Crystal	Space group	Case	Method	Remark	Result
Cs4AuH3 (cesium gold hydride)	Fmmm, no. 69	Fmmm order	PET-OMat-S (machine-learned potential)	-	energy relative to the Pmmm ordering 1.404 meV/atom
Pb3Hg5S8 (lead mercury sulfide)	P3m1, no. 156	-	vdW-DF-cx	-	computed E_g (direct) 0.241 eV
Fe-In compound FeIn	P6/mmm, no. 191	spins parallel	WC	-	magnetic moment per atom 0.99 μB per atom
Pb2SnZr3O9 (lead tin zirconium oxide)	Cmmm, no. 65	-	WC	doubtful: it includes the strain energy of another functional's geometry	formation energy -2.46 eV/atom